Computed values

V2F9 (P1, no. 1); r²SCAN+U; largest atom-resolved magnetic moment: 0.43 μ_B; magnetization: 0.08 T; energy of the lowest non-ferromagnetic order relative to the ferromagnetic state: 1 meV per magnetic atom
cubic perovskite BaRuO3 (Pm-3m, no. 221); DFT (r2SCAN); crystal density: 7.35 g/cm³; decomposition energy ΔE_d (compound minus competing phases): 26 meV/atom; cohesion energy: 5.39 eV/atom; DOS at the Fermi level: 0.25 per eV per atom
Ni3PaS4 (Pm-3n, no. 223); DFT (r2SCAN); crystal density: 6.98 g/cm³; decomposition energy ΔE_d (compound minus competing phases): 44 meV/atom; cohesion energy: 4.98 eV/atom; DOS at the Fermi level: 0.58 per eV per atom
Mo5SiB2 (I4/mcm), no spin; DFT (r2SCAN); heat of formation: -0.42 eV/atom
Ba2CoMnO6 (P63mc, no. 186); r²SCAN+U; atomic volume: 12.6 Å³/atom
LiGeP (R-3m); rev-vdW-DF2; atomic volume: 17.5 Å³/atom
elpasolite Rb2NaScF6; DFT (r2SCAN); heat of formation: -3.59 eV/atom
Ba2CoPtO6 (Amm2, no. 38); r²SCAN+U (remark: the magnetic order is undecided); magnetization M: 0.50 Bohr magnetons per atom